{"formula": "GaAs", "case": "antisite Ga on the As sublattice complexed with antisite As on the Ga sublattice, charge +1, spin 1/2, about Cs symmetry, nucleus: Ga with 1 Ga at 2.39 Å and 3 As at 2.45 to 2.47 Å, 2.39 Å from the atom with the most spin", "xc": "DD-PBE0 on HSE06 geometries", "remark": "probably depends on the cell's size; sensitive to the k-mesh; rough, as it's sensitive to the k-mesh; the isotropic part lacks core polarization", "⁶⁹Ga isotropic hyperfine coupling [MHz]": -43.7, "axial hyperfine coupling constant b of ⁶⁹Ga (with A∥ = a + 2b) [MHz]": -0.62}
{"formula": "ZnF₂(110) with a single extra ZnF₂ formula unit", "case": "ligand transfer F* + Hhfac → hfac* + HF, which hands hfac to the added Zn atom (originally bonded to 5 F), 1.65 nm² supercell", "xc": "transition-state theory on r2SCAN+rVV10", "remark": "this method missed its lab check on barriers", "log10 of the unimolecular rate constant in s⁻¹ at 150 °C, adsorbed state to transition state": 5.3, "log10 of the unimolecular rate constant in s⁻¹ at 250 °C, adsorbed state to transition state": 6.7, "log10 of the unimolecular rate constant in s⁻¹ at 350 °C, adsorbed state to transition state": 7.7}
{"formula": "amorphous In-Ga-Zn oxide (In:Ga:Zn = 2:3:1)", "case": "Ga atom (bonded to 4 O; 3.96 Å from the defect) at an O vacancy (charge 0; the missing O was bonded to 1 In and 2 Ga; nearest metals Ga at 1.6 Å, In at 1.7 Å, Ga at 2.8 Å, Ga at 3.2 Å and Ga at 3.6 Å)", "xc": "HSE06 on r2SCAN geometries", "remark": "such values missed their lab check; a learned potential made the glass; includes a lasting rearrangement of the glass", "⁷¹Ga quadrupole coupling constant (C_Q) [MHz]": 21.7}
{"formula": "half-monolayer (2×1) phase of O in triply coordinated sites on Mo(110)", "case": "Ti atom (in C9H21O3Ti; bonded to 3 O, and to 2 O of the surface) of reacted Ti(OiPr)4 (split into C9H21O3Ti (on Mo and O) and C3H7O (on Mo)), adsorbate coverage of 0.55 per nm²", "xc": "r2SCAN ΔSCF on r2SCAN+rVV10 geometries", "remark": "its lab check passed, but had no case like this; its calibration, in a metal, may not carry over; other products may be lower; less sure for a transition metal in a compound", "E_B(Ti 2p3/2) (E_F = 0, calibrated to one experimental line) [eV]": 456.20}
{"formula": "MoOCl₄* → MoCl₄* + O* on Mo-precovered, Si-terminated Mo₃Si(110) (17.7 Mo/nm²)", "case": "supercell area of 1.35 nm²", "xc": "RPBE//rev-vdW-DF2", "remark": "the saddle has no imaginary mode on a rigid slab; a reactant or product has no intact minimum", "transition-state energy relative to the gas-phase reactant [eV]": -5.70, "transition-state destabilization relative to the clean surface, both energies referenced to the gas (positive = less stable) [eV]": -4.51}
{"formula": "interstitial Si near the interface of SiO2 on Si(001) (model 3)", "case": "2.3 Å from interface 1 on the a-SiO₂ side, q = +2: 2 O + 2 Si neighbours, q = -2: 3 Si neighbours", "xc": "DFT-HSE06", "remark": "one site in one model; shallow levels aren't counted; includes a wider rearrangement of the stack; the defect moves or rebonds away from this site", "equilibrium charge state for any Fermi level position in the Si gap [e]": 0.00}
{"formula": "WS₂ (2H polytype, P63/mmc) containing 7.7×10²⁰ Tc atoms per cm³ on 4.17% of its W lattice sites", "case": "bulk vdW solid, neutral dopant array, undoped-host lattice parameters from r2SCAN+rVV10, site point group mm2, SOC off", "xc": "TASK on r2SCAN+rVV10 geometries", "remark": "not checked against measurements; another form is close in energy, and other methods may prefer it", "conduction band velocity normalized to the undoped band's at the level one electron per dopant would reach (corrected for the dopant array's band folding)": 0.99, "unfolded CB spectral weight at E_F assuming 1 e⁻ per dopant [%]": 77, "Tc character of the CB (at E_F for 1 e⁻ per dopant) [%]": 3.8, "wavefunction weight of the undoped conduction band on the replaced atom, at the nominal Fermi level for one electron per impurity atom [%]": 3.1}
{"formula": "hydroxylated monoclinic HfO2(-111), with 2.3 terminal OH, 2.3 bridging OH and 2.3 H2O per nm²", "case": "reaction O-H* + SiH3(NiPr2) → O-SiH3* + HNiPr2 (first ligand exchange), 1.31 nm² cell", "xc": "r2SCAN+rVV10", "remark": "this method missed its lab check on barriers; a higher saddle may lie on the way; the by-product is still bonded; the path ends above the lowest product, and the step's own rise may be far lower", "energetic span δE, max(E_j − E_i) with state j after state i, desorption included [eV]": 0.94}
{"formula": "amorphous SiO2 with 1.4 free OH per nm²", "case": "etch step (*O)Si(OH)3 + H2O(g) → *OH + Si(OH)4(g) (H2O breaking the last Si-O back bond; once the site has reacted with 2 H2O), at the Si that starts bonded to O at 1.61, O at 1.63, O at 1.63 and O at 1.63 Å, whose 1.63 Å bond breaks, 1.45 nm² cell", "xc": "rev-vdW-DF2//r2SCAN+rVV10", "remark": "r2SCAN+rVV10 missed its lab check on barriers; one patch of a glass that a learned potential made; one site of one small amorphous model; the reference surface relaxed to a lower form; the surface is metastable, as it has a lower form", "E_a (from the adsorbed state) [eV]": 1.51, "transition-state energy relative to the separated reactants [eV]": 0.83, "backward activation energy E_a,b (adsorbed products as reference) [eV]": 1.02, "maximum energy increase from any state to any later state along the reaction path, counting desorption [eV]": 1.57}
{"formula": "Rh", "sg": "Fm3̄m, #225", "case": "cleavage through a sheet of Co on Rh sites in the (111) plane, 1 Co per 4 primitive in-plane unit cells (planar density 4.0 × 10¹⁴ cm⁻²), electrically neutral cell, fracture plane between layers initially 2.19 Å apart", "xc": "PBEsol on rescaled r2SCAN geometries", "remark": "the same calculation in r2SCAN missed its lab check", "E_seg per Co atom (bulk → relaxed cleavage surface, negative values weaken cohesion) [eV]": 0.00, "relative change in relaxed work of separation with respect to the pure crystal [%]": 0.0}
{"formula": "amorphous InZnO_x (In/Zn = 1/1)", "case": "Zn atom (bonded to 4 O at 1.94 to 2.11 Å), undefected host, quenched structure no. 5", "xc": "DFT-r2SCAN", "remark": "such values missed their lab check; a learned potential made the glass", "⁶⁷Zn NQCC (C_Q) [MHz]": 19.0, "η_Q": 0.20}
{"formula": "Cu-substituted ZnTe (F-43m, 3.12% Cu occupancy on the Zn site, 5.6×10²⁰ cm⁻³)", "case": "periodically arranged neutral impurities, cell dimensions from r2SCAN+rVV10 for the undoped crystal, no spin-orbit interaction", "xc": "TASK on r2SCAN geometries", "remark": "not checked against measurements", "doping-induced valence-band-edge shift ΔE_v for the lowest split component (minority spin) [eV]": -0.463, "minority-spin spectral weight of the lowest VBM sublevel [%]": 17, "doping-induced energy shift of the second-lowest VBM sublevel, minority spin [eV]": 0.176, "minority-spin spectral weight of the second-lowest level of the split valence band edge [%]": 82}
{"formula": "β-Si3N4(0001) with 6.0 NH2 and 6.0 NH per nm²", "case": "etch step (*N)SiF3 + H2S(g) → *NH + SiF3(SH)(g) (H2S breaking the last Si-N back bond; once the site has reacted with 2 HF; the site also has a dative bond), 1.50 nm² cell", "xc": "transition-state theory on HSE06-D3(BJ)//r2SCAN+rVV10 with a ωB97M-V cluster correction", "remark": "r2SCAN+rVV10 missed its lab check on barriers; other bonds change too; the reference surface relaxed to a lower form", "log10 reaction rate (s⁻¹ per free site, from gas, 1 Torr, 25 °C)": -15.6, "log10 reaction rate (s⁻¹ per free site, from gas, 1 Torr, 250 °C)": -8.0, "log10 reaction rate (s⁻¹ per free site, from gas, 1 Torr, 600 °C)": -3.8, "common logarithm of the rate coefficient in s⁻¹ for crossing the barrier from the adsorbed state at 25 °C": -10.8, "common logarithm of the rate coefficient in s⁻¹ for crossing the barrier from the adsorbed state at 250 °C": -1.1, "common logarithm of the rate coefficient in s⁻¹ for crossing the barrier from the adsorbed state at 600 °C": 4.0}
{"formula": "reaction ScCp3* → ScCp2* + (Cp)* on Al/Sc-terminated Al3Sc(111) precovered with 6.9 H per nm²", "case": "supercell area of 2.03 nm²", "xc": "harmonic transition-state theory on optB88-vdW//rev-vdW-DF2", "remark": "the same calculation in rev-vdW-DF2 missed its lab check on clean surfaces' barriers; the surface itself rearranges; the search may have missed a lower arrangement of the layer; only an estimate, as no saddle converged; may be too fast, as any rise to the separated fragments isn't counted", "lg(k_fwd/s⁻¹) at 200 °C": 10.4, "lg(k_fwd/s⁻¹) at 300 °C": 10.8, "lg(k_fwd/s⁻¹) at 400 °C": 11.0}
{"formula": "Cl-covered In₀.₅Ga₀.₅As(110) at a coverage of 12.3 Cl atoms/nm², starting from the clean surface", "case": "removal of one surface atom as AsCl3(g), 1.46 nm² supercell", "xc": "r2SCAN+rVV10", "remark": "not checked against measurements; a rebuilt layer, which a real surface needn't reach; an upper bound; the alloy is an ordered stand-in", "removal energy at the easiest site found, with any ligands taken from the surface [eV]": 2.93}
{"formula": "amorphous Ta₂O₅ bearing 4.7 OH groups per square nanometer", "case": "C atom (in C9H24N3Zr; bonded to 3 H and C; one of 3 alike) of the adsorbed product of the step O-H* + Zr(NEtMe)4 → O-Zr(NEtMe)3* + HNEtMe, adsorbate coverage of 0.79 per nm²", "xc": "PBEsol ΔSCF on r2SCAN+rVV10 geometries", "remark": "not checked against measurements; one small patch, and a learned potential made the glass; the surface is metastable, as it has a lower form; the product may have lower forms", "shift in C 1s core-electron binding energy from that of C bonded to 3 H and C in gas-phase Zr(NEtMe)4 [eV]": -0.73}
{"formula": "the reaction SiH3CH3* → SiH2CH3* + H* on Si-terminated tetragonal MoSi2(112) precovered with 6.5 Br per nm²", "case": "1.24 nm² cell", "xc": "optB88-vdW//rev-vdW-DF2", "remark": "the same calculation in rev-vdW-DF2 missed its lab check on clean surfaces' barriers; the surface itself rearranges; the layer has a lower arrangement that the search missed; the layer rearranges into a higher form than its reference, and a lower one may exist", "activation barrier relative to the adsorbed reactant [eV]": 1.30}
{"formula": "gaseous Cu(acac)(thf)", "case": "name: (acetylacetonato)(tetrahydrofuran)copper", "xc": "B2GP-PLYP-D3(BJ)//ωB97X-D3(BJ)", "remark": "not checked against measurements; the ion is at best metastable", "VDE of the anion (dissociated into weakly bound fragments) [eV]": 0.99}
{"formula": "hydroxyl-terminated alpha-Al₂O₃(11̄02) with 4.1 terminal and 4.1 bridging OH groups per square nanometer", "case": "C atom (in C5H7O2; bonded to H and 2 C) of reacted acetylacetone (enol) (split into C5H7O2 (on Al) and H (on O)), adsorbate coverage of 0.82 per nm²", "xc": "PBEsol ΔSCF on r2SCAN+rVV10 geometries", "remark": "other products may be lower", "binding energy E_b of the carbon 1s level with respect to the vacuum level of the surface without adsorbates (calibrated to one measured line) [eV]": 289.58}
{"formula": "amorphous InGaZnO_x (In/Ga/Zn molar ratio 1/3/2)", "case": "Ga atom (bonded to 4 O; 2.80 Å from the defect) at interstitial H (charge -1; as H on metal; nearest metals Zn at 1.8 Å, In at 2.0 Å, Zn at 2.6 Å, Ga at 2.8 Å and Ga at 2.9 Å)", "xc": "DFT-r2SCAN", "remark": "such values missed their lab check; a learned potential made the glass; usually not the lowest form at this charge", "⁷¹Ga quadrupole coupling constant (C_Q) [MHz]": 5.9, "η_Q": 0.59}
{"formula": "wurtzite AlN", "sg": "P63mc", "case": "O on N's site next to Zn on Al's site, charge +1, spin 1/2, about Cs symmetry, nucleus: N with 4 Al at 1.88 to 1.90 Å, 2.96 Å from the atom with the most spin", "xc": "r2SCAN on HSE06 geometries", "C_Q(¹⁴N) [MHz]": 0.32, "atomic spin population (Voronoi partitioning) [electrons]": 0.047}
{"formula": "rhombohedral LaAlO₃", "sg": "R3̄c, #167", "case": "Si at an interstitial site", "xc": "DFT-HSE06", "nearest-neighbour distance d_NN of Si (neighbour: O), charge +4 [Å]": 1.58, "nearest-neighbour distance d_NN of Si (neighbour: O), charge +2 [Å]": 1.78, "nearest-neighbour distance d_NN of Si (neighbour: O), charge +1 [Å]": 1.85, "nearest-neighbour distance d_NN of Si (neighbour: O), charge 0 [Å]": 1.88}
{"formula": "neutral complex [Pt(C₂O₄)(OH)₂(H₂O)₂] in water", "case": "octahedral, singlet, ligand bound by 2 carboxyl O; ligand, in any protonation state: oxalate", "xc": "ωB97M-V/SMD//B3LYP-D4 with no outer waters", "net atomic charge of platinum from intrinsic atomic orbitals [e]": 1.74, "IAO partial charge summed over the oxalate ligand [e]": -1.26, "IAO charge per coordinated OH group (avg.) [e]": -0.47, "mean q_IAO per H₂O ligand [e]": 0.23, "most positive H atomic charge (IAO) [e]": 0.457}
{"formula": "amorphous Ga-Zn oxide (Ga:Zn = 1:1)", "case": "O atom (bonded to 1 Ga and 2 Zn; 3.45 Å from the defect) at interstitial H (charge +1; as a hydroxyl; nearest metals Ga at 2.4 Å, Zn at 2.6 Å, Ga at 3.2 Å, Zn at 3.4 Å and Zn at 3.6 Å)", "xc": "DFT-r2SCAN", "remark": "such values missed their lab check; a learned potential made the glass; includes a lasting rearrangement of the glass", "¹⁷O quadrupole coupling C_Q (eQV_zz/h) [MHz]": 4.26, "η_Q": 0.52}